{"compound": "layer of adsorbed CH3 on Si-terminated ZrSi2(021) (lattice parameters c < a < b)", "system": "lateral cell area: 0.92 nm²", "method": "optB88-vdW//rev-vdW-DF2", "remark": "not checked against measurements; the surface itself rearranges", "average adsorption energy per adsorbate at a coverage of 8.7 nm⁻² (negative if bound) [eV]": -2.14}